- thermal ALD of molybdenum films on Mo(321) from MoO2Br2, with H2 as the second reactant, doses: 10 Pa for 2 s then 100 Pa for 10 s, with 5 s purges: a mean-field microkinetic model on r2SCAN+rVV10//rev-vdW-DF2 (worse than guessing on published processes) (remark: this model missed its lab check; every site acts as a step edge in the model; saturation is unsure, as dense layers rebuild the surface; no growth of Mo, with solid MoO2 favoured; that may be false, as this functional puts deposition too far uphill; not yet steady) net number of Mo atoms deposited per unit area per cycle at 200 °C 0.0072 atoms/nm²